According to SevenNet-0 (machine-learned potential), a (010)-oriented monoclinic GeSiC surface in No. 12 (3.4 Å thick film) has a surface energy per unit area of 0.52 J/m^2.

Measurements on TiO2 (rutile, P42/mnm) find a mean surface energy of 2.2 J/m² (calorimetry). According to rigid-ion Morse (force field), the (001) surface of TiO2(B) in C2/m (12.5 Å film) has a surface energy per unit area of 0.66 J/m^2.

At the GGA-PBE level, a (001)-oriented orthorhombic Ta₂WSi₆ surface in No. 21 (19.6 Å thick film) (remark: doubtful: it includes the strain energy of another functional's geometry) shows a surface energy per unit area of 2.16 J/m^2.

According to GGA-PBEsol, the (110) surface of NbFeCoSi in F-43m (6.2 Å film) has a surface energy per unit area of 2.18 J/m^2.

At the MACE-MPA-0 (machine-learned potential) level, a (0001)-oriented rhombohedral InGaO₃ surface in No. 148 (9.5 Å thick film) shows a surface energy per unit area of 1.16 J/m^2.

According to PET-MAD-S 1.6 (machine-learned potential), the (001) facet of orthorhombic TiSe (titanium(II) selenide) in No. 62 (9.4 Å thick film) has a surface energy per unit area of 0.96 J/m^2.

In experiments on the (110) surface of InP (F-43m), the surface energy is 0.86 J/m² ((110) face, fracture surface energy). At the LDA level, a (110)-oriented zinc-blende indium(III) phosphide surface in No. 216 (16.6 Å thick film) (remark: doubtful: it includes the strain energy of another functional's geometry) shows a surface energy per unit area of 0.79 J/m^2.

At the GGA-PBEsol level, a (100)-oriented orthorhombic HfMoN₂ surface in No. 58 (10.1 Å thick film) shows a surface energy per unit area of 2.35 J/m^2.

At the GGA-PBEsol level, a (010)-oriented monoclinic AgGaSSe surface in No. 9 (12.3 Å thick film) shows a surface energy per unit area of 0.37 J/m^2.

According to GGA-PBE, a (101̄0)-oriented trigonal Hf₂ZrC₃ surface in No. 164 (5.7 Å thick film) (remark: doubtful: it includes the strain energy of another functional's geometry) has a surface energy per unit area of 3.85 J/m^2.

At the GGA-PBEsol level, a (001)-oriented monoclinic TaW₆ surface in No. 12 (7.0 Å thick film) shows a surface energy per unit area of 4.10 J/m^2.

According to GGA-PBEsol, the (001) surface of NaO3Cl in P21/m (12.4 Å film) has a surface energy per unit area of 0.10 J/m^2.

According to Stillinger-Weber (force field), the (11-20) surface of Zn4SSe3 in R3m (9.8 Å film) has a surface energy per unit area of 0.99 J/m^2.

At the PW91 level, the (110) surface of rock-salt AgCl in Fm-3m (3.8 Å film) (remark: doubtful: it includes the strain energy of another functional's geometry) shows a surface energy per unit area of 0.21 J/m^2.

According to PET-OMAD-S (machine-learned potential), the (11-20) surface of Ti2Sn in P63/mmc (9.4 Å film) has a surface energy per unit area of 1.48 J/m^2.

According to r²SCAN, a (010)-oriented monoclinic ZnSnAsP surface in No. 9 (12.2 Å thick film) has a surface energy per unit area of 0.73 J/m^2.